First-principles data

| Crystal | Symmetry | System | Method | Bader charge of the Zn atom (defect charge +2) [e] | Bader charge of the Zn atom (defect charge 0) [e] |
|---|---|---|---|---|---|
| Si₂CN₄ | Aea2, no. 41 | Znᵢ defect | r2SCAN | 1.26 | 0.15 |